DFT results

Ni9Ir3Ge11B [Pm] by a learned potential, on a structure that the potential relaxed and DFT didn't → mean atomic volume of the structure optimised with a machine-learned potential and not with DFT 13.47 Å3/atom, formation energy from a machine-learning potential on its own relaxed structure without DFT relaxation -0.281 eV per atom, energy relative to competing phases from a machine-learning potential, on a geometry optimized with the potential but not with DFT 59 meV atom⁻¹
TiGe23N32 [R-3m], (01-12) surface by DFT-r2SCAN → surface energy γ 2.3 J/m2
AgMg6GaSe8 [Cm] by DFT-HSE06 → enthalpy of formation -1.2 eV per atom
YIrAl2 [Cmcm], compare: mixture by RPBE against the same mixture relaxed again → RPBE energy relative to the mixture of competing phases 28 meV atom⁻¹
Na2Ge2Se5 [Cmcm] by the study of doping limits (r2SCAN+rVV10, against HSE06's band edges) → lowest Fermi level attainable by p-type doping, referenced to the VBM 0.92 eV, CBM energy minus n-type Fermi-level pinning energy 0.85 eV, max(n-type doping limit below CBM, p-type doping limit above VBM) 0.92 eV
bixbyite indium sesquioxide [Ia-3], interstitial H by r2SCAN, against HSE06's band edges → E_f(H_i⁺) at the VBM referenced to H2(g) -1.80 eV
Ba2PtO3 [Immm] by G₀W₀@r2SCAN (with r2SCAN's spin-orbit coupling added) → calculated smallest direct gap from G0W0 with spin-orbit coupling 1.97 eV, calculated energy difference between the lowest direct and fundamental quasiparticle gaps (G₀W₀ including spin–orbit coupling) 0.06 eV
Ni8Zn2N3 [Cmmm], (010) surface by RPBE → ΔE_ads(COOH) at the RPBE level -0.05 eV, ΔE_ads(HCOO) at the RPBE level -0.11 eV, E_ads(COOH) − E_ads(HCOO) (RPBE) 0.06 eV